## the reaction N2O* → NO* + N* on Mo(110) precovered with 1.1 PhMe per nm², 1.75 nm² cell
harmonic transition-state theory on r2SCAN+rVV10//rev-vdW-DF2 results
remark: the same calculation in rev-vdW-DF2 missed its lab check on clean surfaces' barriers
log10 of the backward rate constant in site⁻¹ s⁻¹ at 300 °C and unit coverages: -11.7
log10(s_r) at 300 °C, with s_r the reactive sticking coefficient without blocking by the layer: 0.0

## decomposition of surface-bound CH3OH to surface-bound CH2OH and H on Ru(10-15) with 5.9 coadsorbed C2H5 per nm², 1.35 nm² of surface per periodic cell
harmonic transition-state theory on optB88-vdW//rev-vdW-DF2 results
remark: the same calculation in rev-vdW-DF2 missed its lab check on clean surfaces' barriers; the layer rearranges into a higher form than its reference, and a lower one may exist; the layer rearranges into a lower form than its reference; the layer has a lower arrangement that the search missed; the barrier may be too high, as the path starts above the reactants' lowest state; the search may have missed a lower arrangement of the layer
log10 of the backward rate constant in site⁻¹ s⁻¹ at 300 °C and unit coverages: 4.0

## the reaction CH3OH* → CH3O* + H* on Ir(111) precovered with 1.9 (EtCp) per nm², 1.61 nm² cell
harmonic transition-state theory on RPBE//rev-vdW-DF2 results
log10 of the backward rate constant in site⁻¹ s⁻¹ at 300 °C and unit coverages: 6.0